sodium beryllate (Na2BeO2) (#72) / HSE06 hybrid DFT / computed energy gap: 5.48 eV
AgLiF6 (#148) / r2SCAN meta-GGA / computed energy gap: 1.80 eV
Zn3LuCsTe5 (#160) / HSE06 hybrid DFT / computed energy gap: 1.88 eV
MgY2GeO6 (#14) / HSE06 hybrid DFT / computed energy gap: 6.72 eV
vacancy-ordered double perovskite rubidium hexabromoplatinate(IV) / DD-r2SCANH with spin-orbit coupling / computed energy gap: 2.89 eV
LiGaSiO4 (C2221) / HSE06 hybrid DFT / computed energy gap: 6.13 eV
rhombohedral BiAlO3 (R3c) / DD-r2SCANH with spin-orbit coupling / computed energy gap: 4.27 eV
CuRbO2 (#47) / r2SCAN+rVV10 / computed energy gap: 0.91 eV
LiAg2VO4 (I-4) / HSE06 hybrid DFT / computed energy gap: 2.94 eV
MnHfH7 (#160) / DFT (PBE) / computed energy gap: 1.43 eV
ScAgSe2 (#166) / HSE06 hybrid DFT / computed energy gap: 1.81 eV
PdSrO3 (#221) / r2SCAN meta-GGA / computed energy gap: 0.00 eV